Computed values

gas-phase reaction Pb(OiPr)4 → PbH(OiPr)3 + Me2CO by ωB97M-V//PBE0-D3(BJ) (remark: not checked against measurements) → heat of reaction at 298 K (ΔH, negative if exothermic) 38.1 kJ mol⁻¹, Gibbs free energy of reaction at 298 K and 1 bar -22 kJ mol⁻¹, Gibbs free energy of reaction at 500 K and 1 bar -65 kJ mol⁻¹, Gibbs free energy of reaction at 700 K and 1 bar -108 kJ mol⁻¹
(2×2)-O/Ru(0001) (0.25 ML, hcp hollow), surface Ru atom (bonded to O and 9 Ru, and to Ru of the adsorbate; 1.1 Å below the adsorbate-free surface's top heavy atom; one of 3 alike) beside the adsorbed product of the step Ru(EtCp)2 → Ru(EtCp)* + EtCp*, θ = 0.99 nm⁻² by r2SCAN ΔSCF on r2SCAN+rVV10 geometries (remark: its lab check passed, but had no case like this; the product may have lower forms) → Ru 3d5/2 core-level binding energy relative to E_F (calibrated against one experimental peak) 280.17 eV, Ru 3d5/2 chemical shift referenced to the substrate's own Ru 3d5/2 line 0.17 eV, initial-state contribution to the Ru 3d5/2 core-level shift relative to the substrate peak 0.20 eV, Ru 3d5/2 final-state shift vs. the substrate line -0.03 eV
amorphous InGaZnO_x (In/Ga/Zn molar ratio 5/1/6), O atom (bonded to 4 In at 2.15 to 2.23 Å), sample 2, generated by quenching, no defect introduced by r²SCAN (remark: such values missed their lab check; a learned potential made the glass; the sign means little, as η is near 1) → NQCC C_Q for ¹⁷O 1.36 MHz, η_Q 0.99
quartz (SiO2) in P3221, interstitial O next to a Ge atom occupying a Si lattice site (O_{i}–Ge_{Si}), charge state 0 by r²SCAN (remark: such values missed their lab check) → initial-state ΔE_B(Si 2p) w.r.t. perfect crystal (one atom at r = 3.6 Å from defect center, higher-valued of 2 site types at this r) 0.05 eV, Si 2p E_B(defective) − E_B(pristine) in the initial-state picture for an atom 3.8 Å from the defect centre -0.02 eV, O 1s E_B(defective) − E_B(pristine) in the initial-state picture for an atom 3.9 Å from the defect centre -0.02 eV